## ordered Cs0.4Li0.6I (C2/m), P = 6 GPa
DFT (PBEsol) results
longest Li–neighbour distance in the first coordination sphere: 3.058 Å
dilatation ΔV/V: -22.35 %

## Fr2AgGaF6 (Fm-3m)
optB86b-vdW results
cell volume per atom: 18 A^3/atom

## In5As4Sb (I-4m2)
r2SCAN meta-GGA results
cell volume per atom: 30 A^3/atom

## HgCd3S4 (R3m), on the lattice of HgZn3S4
HSE06 hybrid DFT results
calculated minimum direct energy gap: 1.861 eV